Relaxed structures from a DFT study of interstitial O at the As core of the perfect 60° dislocation in GaAs (F-43m)

They can include metastable forms and reference structures, such as a clean host or a free molecule. Learned potentials proposed many of the starting structures, and made any amorphous part.

The defect in the dipole's cell (As288Ga288O, charge +2), relaxed in r2SCAN:
577
Lattice="18.9511 -19.7375 -0.8986 22.6495 19.7375 0.508 0 0 16.0337" pbc="T T T"
As 24.815 -0.431 -0.205
As 23.009 -3.703 0.036
Ga 18.327 -2.871 0.022
Ga 25.317 -2.865 0.034
As 16.083 -3.743 0.107
As 20.655 -16.853 0.201
Ga 23.03 -16.013 0.202
As 23.192 -13.549 0.241
As 25.607 -10.262 0.247
Ga 20.925 -9.446 0.23
As 20.869 -6.985 0.177
As 27.956 -6.906 0.225
Ga 16.258 -6.193 0.232
Ga 23.177 -6.165 0.159
As 30.337 -3.426 0.201
As 10.988 -0.62 0.164
Ga 16.129 -16.037 0.257
As 16.28 -13.583 0.317
Ga 18.579 -12.736 0.261
Ga 25.552 -12.749 0.271
As 18.622 -10.279 0.268
Ga 27.951 -9.419 0.293
Ga 30.301 -5.979 0.286
Ga 14.065 -9.488 0.374
As 14.003 -7.06 0.38
O 7.409 -0.312 0.442
As 11.786 -10.302 0.496
Ga 11.584 -3.031 0.454
Ga 32.882 -2.735 0.494
Ga 9.45 -6.349 0.58
As 7.152 -7.05 0.694
As 9.403 -3.935 0.672
As 40.444 -0.434 0.654
As 33.512 -0.317 0.729
Ga 35.923 0.443 0.683
Ga 5.174 -2.943 0.791
As 36.469 2.865 0.826
As 5.687 -0.525 0.913
Ga 34.446 7.028 0.947
Ga 1.21 0.45 1.039
Ga 32.141 3.96 0.998
As 32.133 6.348 1.048
As 29.905 3.101 1.137
Ga 29.814 10.272 1.141
Ga 8.914 0.47 1.226
As 8.975 2.897 1.16
Ga 27.565 7.068 1.23
As 27.523 9.491 1.241
As 11.355 6.106 1.295
As 13.674 9.488 1.295
Ga 22.977 10.274 1.342
Ga 25.333 13.557 1.308
Ga 11.432 3.609 1.35
Ga 25.447 3.742 1.417
As 18.413 6.167 1.427
As 25.315 6.187 1.352
Ga 13.69 6.986 1.361
Ga 20.721 6.989 1.412
As 20.673 9.447 1.377
Ga 16.02 10.297 1.36
As 23.029 12.729 1.362
As 16.074 12.778 1.359
Ga 18.435 13.566 1.393
As 18.632 16.027 1.45
As 25.511 16.005 1.368
As 16.267 2.864 1.511
As 23.21 2.863 1.52
Ga 18.573 3.706 1.522
Ga 21.006 16.867 1.452
As 14.449 -0.5 1.669
Ga 16.692 0.422 1.721
As 21.353 -0.433 1.783
As 28.267 -0.355 1.793
Ga 23.614 0.425 1.755
As 19.508 -3.707 2.046
Ga 21.788 -2.873 2.008
As 26.6 -3.649 2.083
Ga 14.93 -2.921 2.095
Ga 28.948 -2.765 2.135
Ga 30.27 0.898 2.07
As 17.211 -16.882 2.245
Ga 19.542 -16.014 2.21
Ga 22.039 -12.724 2.243
As 22.092 -10.26 2.236
Ga 24.421 -9.442 2.24
As 17.413 -7.006 2.235
As 24.385 -6.967 2.179
Ga 19.693 -6.164 2.172
Ga 26.713 -6.126 2.205
As 19.712 -13.557 2.257
Ga 15.183 -12.733 2.332
As 29.122 -10.284 2.321
Ga 17.48 -9.456 2.275
As 31.479 -6.869 2.322
As 15.199 -10.297 2.361
Ga 12.859 -6.268 2.394
As 12.745 -3.84 2.399
Ga 10.632 -9.517 2.508
Ga 33.86 -6.111 2.459
As 34.021 -3.631 2.504
As 10.599 -7.108 2.554
Ga 36.459 -2.86 2.56
Ga 6.08 -6.208 2.732
As 36.983 -0.432 2.674
Ga 39.363 0.422 2.663
As 6.159 -3.766 2.818
Ga 8.45 -3.059 2.762
Ga 32.578 0.726 2.775
Ga 35.468 3.782 2.849
As 35.544 6.204 2.928
As 2.391 -0.421 2.977
Ga 4.814 0.454 3.045
As 33.177 3.08 2.969
As 5.266 2.887 3.084
Ga 30.997 7.109 3.072
As 30.963 9.514 3.124
Ga 7.701 3.656 3.165
Ga 28.762 3.897 3.158
As 7.778 6.14 3.179
As 28.72 6.306 3.216
As 9.127 -0.727 3.275
Ga 10.149 6.939 3.277
As 24.117 9.457 3.34
Ga 12.495 10.345 3.28
Ga 26.399 10.302 3.264
As 26.432 12.741 3.306
As 12.687 2.746 3.38
As 26.597 2.914 3.428
As 14.892 6.149 3.387
As 21.887 6.165 3.421
Ga 17.222 6.985 3.419
Ga 24.166 7.008 3.361
As 17.189 9.46 3.373
Ga 19.519 10.273 3.382
As 19.583 12.738 3.392
Ga 21.914 13.567 3.378
As 22.128 16.027 3.433
Ga 24.473 16.887 3.396
Ga 15.01 3.667 3.477
Ga 22.045 3.71 3.509
Ga 13.172 0.28 3.566
As 19.769 2.868 3.551
Ga 27.036 0.499 3.744
As 17.89 -0.431 3.772
As 24.812 -0.428 3.805
Ga 20.156 0.422 3.751
As 23.007 -3.699 4.042
Ga 18.332 -2.869 4.031
Ga 25.315 -2.863 4.042
As 16.091 -3.74 4.117
As 20.671 -16.858 4.192
Ga 23.047 -16.021 4.197
As 23.197 -13.554 4.241
Ga 20.924 -9.443 4.236
As 20.868 -6.982 4.183
As 27.956 -6.905 4.235
Ga 16.261 -6.188 4.238
Ga 23.175 -6.162 4.166
As 30.337 -3.426 4.21
Ga 16.13 -16.038 4.259
As 16.282 -13.585 4.318
Ga 18.58 -12.735 4.267
Ga 25.555 -12.749 4.275
As 18.622 -10.278 4.274
As 25.607 -10.261 4.255
Ga 27.951 -9.419 4.305
Ga 30.3 -5.979 4.296
Ga 14.067 -9.487 4.376
As 14.007 -7.06 4.378
Ga 11.662 -3.054 4.446
As 11.782 -10.29 4.487
Ga 32.882 -2.735 4.502
As 11.207 -0.682 4.526
Ga 9.469 -6.383 4.599
As 40.476 -0.436 4.635
As 7.16 -7.06 4.709
As 9.473 -3.996 4.704
As 33.513 -0.318 4.736
Ga 35.924 0.44 4.688
As 36.471 2.861 4.829
Ga 5.17 -2.862 4.858
Ga 34.444 7.038 4.947
Ga 1.264 0.438 4.993
Ga 32.142 3.962 5.003
As 5.754 -0.444 5.091
As 29.906 3.102 5.142
As 32.133 6.352 5.052
Ga 8.148 0.392 5.176
As 8.843 2.783 5.19
Ga 27.564 7.065 5.239
Ga 29.813 10.267 5.153
Ga 11.373 3.49 5.336
As 11.322 6.03 5.297
As 13.662 9.463 5.303
As 27.522 9.487 5.252
Ga 25.333 13.583 5.327
Ga 25.445 3.741 5.427
As 18.411 6.163 5.436
As 25.314 6.185 5.361
Ga 13.661 6.948 5.364
Ga 20.718 6.988 5.421
As 20.673 9.448 5.386
Ga 16.01 10.284 5.368
Ga 22.978 10.28 5.352
As 23.031 12.738 5.375
As 16.07 12.769 5.366
Ga 18.433 13.562 5.398
As 25.508 16.04 5.403
Ga 21.015 16.867 5.444
As 16.258 2.85 5.518
As 23.208 2.862 5.529
Ga 18.562 3.7 5.53
As 18.637 16.025 5.451
As 14.451 -0.523 5.672
Ga 16.684 0.405 5.74
As 21.346 -0.433 5.799
As 28.266 -0.355 5.8
Ga 23.608 0.425 5.768
Ga 21.789 -2.873 6.019
As 19.511 -3.707 6.056
As 26.598 -3.648 6.091
Ga 14.936 -2.924 6.113
Ga 28.947 -2.765 6.143
Ga 30.27 0.899 6.075
As 17.214 -16.882 6.247
Ga 19.547 -16.022 6.207
Ga 22.038 -12.726 6.245
As 22.089 -10.261 6.242
Ga 24.417 -9.441 6.246
As 17.414 -7.004 6.242
As 24.382 -6.966 6.187
Ga 19.693 -6.164 6.18
Ga 26.71 -6.126 6.214
As 19.713 -13.561 6.261
Ga 15.186 -12.741 6.335
As 29.118 -10.305 6.327
Ga 17.482 -9.455 6.282
As 31.478 -6.877 6.329
As 15.205 -10.308 6.359
Ga 12.874 -6.303 6.411
As 12.769 -3.891 6.408
Ga 10.638 -9.546 6.519
Ga 33.858 -6.117 6.466
As 34.024 -3.634 6.51
As 10.614 -7.145 6.569
Ga 36.464 -2.861 6.562
Ga 6.069 -6.223 6.736
As 36.996 -0.433 6.673
Ga 39.384 0.42 6.651
As 6.161 -3.787 6.831
Ga 8.461 -3.11 6.754
Ga 32.578 0.725 6.78
Ga 35.47 3.778 6.849
As 35.546 6.198 6.923
As 2.273 -0.414 7.024
As 33.178 3.079 6.974
As 9.08 -0.751 7.136
Ga 4.632 0.452 7.057
As 5.206 2.874 7.111
Ga 30.997 7.099 7.08
As 30.964 9.501 7.132
Ga 7.642 3.65 7.172
Ga 28.762 3.891 7.165
As 7.758 6.133 7.192
As 28.719 6.299 7.224
Ga 10.137 6.908 7.276
As 24.111 9.452 7.348
Ga 12.489 10.332 7.286
Ga 26.393 10.295 7.271
As 26.423 12.733 7.314
As 12.666 2.715 7.38
As 26.596 2.91 7.436
As 14.879 6.133 7.391
As 21.882 6.159 7.429
Ga 17.21 6.974 7.425
Ga 24.162 7.003 7.369
As 17.18 9.449 7.38
Ga 19.511 10.266 7.389
As 19.572 12.73 7.4
Ga 21.899 13.563 7.387
As 22.095 16.022 7.447
Ga 24.424 16.888 7.418
Ga 14.99 3.652 7.476
Ga 22.039 3.705 7.518
Ga 13.139 0.255 7.558
As 19.761 2.862 7.559
As 17.872 -0.438 7.796
As 24.812 -0.431 7.814
Ga 20.142 0.418 7.77
Ga 27.036 0.496 7.752
Ga 18.337 -2.873 8.044
As 16.1 -3.743 8.132
As 23.005 -3.702 8.054
Ga 25.314 -2.865 8.052
As 20.643 -16.854 8.212
Ga 23.011 -16.007 8.21
Ga 20.922 -9.446 8.245
As 20.864 -6.984 8.194
As 27.955 -6.91 8.241
Ga 23.173 -6.165 8.176
As 30.338 -3.429 8.216
Ga 16.133 -16.037 8.268
As 16.279 -13.582 8.331
As 23.185 -13.544 8.253
Ga 18.58 -12.738 8.274
Ga 25.543 -12.743 8.282
As 18.619 -10.279 8.284
As 25.602 -10.258 8.263
Ga 27.95 -9.426 8.308
Ga 16.267 -6.192 8.251
Ga 30.3 -5.983 8.301
Ga 14.08 -9.524 8.382
As 14.03 -7.106 8.379
Ga 11.65 -3.058 8.41
As 11.797 -10.331 8.485
Ga 32.884 -2.736 8.507
As 11.143 -0.687 8.492
Ga 9.468 -6.417 8.597
As 7.154 -7.076 8.711
As 9.475 -4.03 8.698
As 40.43 -0.436 8.66
As 33.517 -0.318 8.739
Ga 35.93 0.443 8.689
Ga 5.144 -2.871 8.848
As 36.471 2.867 8.837
Ga 34.451 7.006 8.95
Ga 8.071 0.334 9.034
Ga 1.192 0.449 9.033
Ga 32.141 3.953 9.01
As 5.673 -0.447 9.062
As 29.906 3.092 9.149
As 32.134 6.339 9.058
As 8.8 2.734 9.176
Ga 27.561 7.057 9.246
Ga 29.81 10.252 9.158
Ga 11.326 3.455 9.319
As 11.311 6.004 9.305
As 13.655 9.45 9.311
As 27.518 9.478 9.257
Ga 25.321 13.576 9.332
Ga 25.444 3.736 9.434
As 18.401 6.152 9.443
As 25.311 6.179 9.368
Ga 13.65 6.931 9.369
Ga 20.71 6.98 9.428
As 20.665 9.44 9.393
Ga 16.003 10.275 9.376
Ga 22.969 10.274 9.359
As 23.02 12.731 9.381
As 16.064 12.762 9.375
Ga 18.425 13.557 9.408
As 25.486 16.032 9.405
As 16.241 2.838 9.522
As 23.207 2.858 9.535
Ga 18.552 3.688 9.537
As 18.623 16.021 9.464
Ga 20.995 16.864 9.463
As 14.369 -0.531 9.733
As 21.347 -0.437 9.808
As 28.268 -0.359 9.807
Ga 16.636 0.391 9.758
Ga 23.609 0.421 9.777
Ga 21.787 -2.878 10.032
As 19.507 -3.709 10.073
As 26.599 -3.652 10.098
Ga 14.946 -2.925 10.127
Ga 28.948 -2.768 10.15
Ga 30.275 0.89 10.08
Ga 19.538 -16.015 10.228
As 24.383 -6.969 10.196
Ga 19.691 -6.166 10.194
Ga 26.711 -6.129 10.22
As 17.206 -16.882 10.262
As 19.709 -13.557 10.274
Ga 22.034 -12.723 10.259
As 22.088 -10.259 10.253
As 29.115 -10.307 10.332
Ga 17.478 -9.457 10.296
Ga 24.418 -9.443 10.258
As 17.411 -7.005 10.26
As 31.475 -6.88 10.336
As 12.798 -3.95 10.338
Ga 15.184 -12.738 10.354
As 15.199 -10.302 10.389
Ga 12.885 -6.358 10.394
Ga 10.647 -9.603 10.508
As 10.631 -7.215 10.539
Ga 33.855 -6.118 10.474
As 34.016 -3.635 10.519
Ga 36.453 -2.861 10.575
Ga 6.05 -6.257 10.734
Ga 8.399 -3.196 10.714
As 36.974 -0.432 10.688
Ga 39.35 0.424 10.672
As 6.104 -3.823 10.824
Ga 32.583 0.724 10.788
Ga 35.47 3.779 10.865
As 35.544 6.201 10.945
As 2.254 -0.414 11.035
Ga 4.612 0.458 11.05
As 33.178 3.079 10.984
As 8.821 -0.791 11.079
As 5.187 2.877 11.112
Ga 30.994 7.083 11.086
As 30.962 9.482 11.136
Ga 7.618 3.646 11.151
Ga 28.761 3.882 11.172
As 7.751 6.129 11.191
As 28.715 6.288 11.231
Ga 10.129 6.906 11.275
Ga 12.486 10.33 11.292
Ga 26.384 10.28 11.276
As 26.405 12.715 11.319
As 12.638 2.736 11.41
As 26.594 2.904 11.443
As 14.873 6.128 11.401
As 21.879 6.154 11.436
Ga 17.21 6.969 11.434
Ga 24.158 6.995 11.375
As 17.177 9.444 11.389
As 24.103 9.443 11.354
Ga 19.509 10.262 11.398
As 19.57 12.728 11.409
Ga 21.898 13.56 11.397
Ga 24.422 16.887 11.426
Ga 14.998 3.648 11.489
Ga 22.04 3.701 11.523
As 22.092 16.02 11.457
As 19.763 2.859 11.563
Ga 13.194 0.34 11.699
As 17.867 -0.439 11.798
As 24.815 -0.434 11.82
Ga 20.141 0.415 11.773
Ga 27.038 0.492 11.759
As 23.009 -3.704 12.062
Ga 18.327 -2.872 12.061
Ga 25.317 -2.868 12.06
As 20.648 -16.855 12.225
Ga 23.023 -16.01 12.229
As 20.868 -6.986 12.204
As 27.955 -6.91 12.248
Ga 23.176 -6.166 12.185
As 16.082 -3.74 12.154
As 30.337 -3.429 12.225
As 11.013 -0.919 12.157
Ga 16.129 -16.039 12.282
As 16.279 -13.585 12.344
As 23.188 -13.547 12.265
Ga 25.55 -12.756 12.295
Ga 18.578 -12.737 12.287
As 18.62 -10.28 12.294
As 25.605 -10.267 12.273
Ga 20.923 -9.447 12.256
Ga 27.949 -9.425 12.315
Ga 16.255 -6.192 12.265
Ga 30.3 -5.982 12.309
Ga 11.637 -3.286 12.334
Ga 14.064 -9.492 12.41
As 14.001 -7.063 12.422
As 11.783 -10.305 12.519
Ga 32.882 -2.736 12.518
Ga 9.467 -6.565 12.562
As 9.459 -4.203 12.59
As 7.136 -7.118 12.706
As 40.419 -0.435 12.668
Ga 35.923 0.442 12.708
As 33.511 -0.318 12.754
Ga 5.147 -2.88 12.855
As 36.469 2.864 12.851
Ga 1.176 0.45 13.041
Ga 32.142 3.957 13.022
Ga 34.447 7.025 12.973
As 5.634 -0.437 13.066
Ga 7.963 0.421 13.067
As 32.133 6.346 13.071
As 8.788 2.77 13.171
As 29.906 3.098 13.16
Ga 29.796 10.217 13.162
As 11.308 6.032 13.316
Ga 27.556 7.043 13.253
As 13.657 9.457 13.318
As 27.506 9.459 13.262
Ga 25.326 13.575 13.341
Ga 11.347 3.503 13.365
Ga 25.442 3.731 13.442
As 25.306 6.172 13.376
Ga 13.659 6.942 13.382
Ga 20.718 6.984 13.436
As 20.67 9.444 13.402
Ga 16.006 10.279 13.384
Ga 22.975 10.275 13.368
As 23.024 12.732 13.391
As 16.064 12.765 13.382
Ga 18.425 13.558 13.417
As 25.489 16.032 13.414
As 16.26 2.852 13.532
As 23.205 2.855 13.543
Ga 18.569 3.696 13.543
As 18.409 6.158 13.451
As 18.621 16.022 13.472
Ga 20.993 16.863 13.472
As 14.374 -0.504 13.766
As 21.353 -0.439 13.809
As 28.269 -0.357 13.817
Ga 16.652 0.406 13.758
Ga 23.613 0.42 13.781
Ga 21.79 -2.878 14.037
As 19.511 -3.711 14.078
As 26.601 -3.651 14.107
Ga 14.901 -2.928 14.135
Ga 30.271 0.896 14.094
Ga 19.54 -16.017 14.239
As 24.385 -6.97 14.204
Ga 19.693 -6.168 14.2
Ga 26.713 -6.129 14.229
Ga 28.948 -2.767 14.159
As 9.655 -0.937 14.223
As 17.209 -16.882 14.274
As 19.711 -13.559 14.284
Ga 22.037 -12.725 14.271
As 22.091 -10.261 14.263
As 29.118 -10.293 14.341
Ga 17.48 -9.458 14.303
Ga 24.42 -9.444 14.265
As 17.413 -7.008 14.264
As 31.478 -6.873 14.345
Ga 15.182 -12.737 14.362
As 15.199 -10.301 14.394
Ga 12.846 -6.268 14.439
As 12.702 -3.83 14.434
Ga 33.859 -6.114 14.483
As 34.02 -3.632 14.529
Ga 10.637 -9.547 14.552
As 10.598 -7.143 14.6
Ga 8.575 -3.191 14.587
Ga 36.458 -2.86 14.587
Ga 6.095 -6.214 14.729
As 36.983 -0.431 14.702
Ga 39.364 0.423 14.692
As 6.233 -3.77 14.788
Ga 32.578 0.725 14.801
Ga 35.468 3.781 14.876
As 2.232 -0.416 15.043
Ga 4.569 0.469 15.041
As 33.177 3.08 14.996
As 35.543 6.202 14.956
As 5.211 2.873 15.133
Ga 30.997 7.097 15.1
Ga 7.65 3.635 15.18
Ga 28.763 3.891 15.184
As 7.764 6.124 15.213
As 28.718 6.298 15.242
As 30.961 9.5 15.152
Ga 10.138 6.928 15.296
Ga 12.492 10.339 15.301
Ga 26.401 10.297 15.283
As 26.442 12.739 15.319
As 12.693 2.806 15.423
As 14.895 6.16 15.411
As 21.885 6.162 15.445
Ga 17.227 6.989 15.441
Ga 24.166 7.005 15.384
As 17.188 9.46 15.397
As 24.118 9.455 15.363
Ga 19.517 10.271 15.406
As 19.574 12.734 15.417
Ga 21.902 13.562 15.405
Ga 24.422 16.879 15.435
As 26.596 2.909 15.453
Ga 15.035 3.688 15.496
Ga 22.045 3.708 15.533
As 22.093 16.021 15.465
As 19.768 2.866 15.574
Ga 13.181 0.391 15.701
As 17.886 -0.433 15.792
Ga 20.155 0.42 15.771
Ga 27.039 0.496 15.768
